When w-BN (space group P63mc) (-3% uniaxial strain along [0001]) is calculated with PBEsol+D3(BJ), the hole mass (harmonic mean over directions) is 0.754 m_e, the energy relative to the unstrained cell is 19.09 meV/atom and the uniaxial stress, positive in tension is -35.11 GPa.

When orthorhombic Al3InPSbAs2 (space group Amm2, No. 38) is calculated with RPBE (remark: doubtful: so small a gap may close between the k-points), the calculated band gap is 0.10 eV.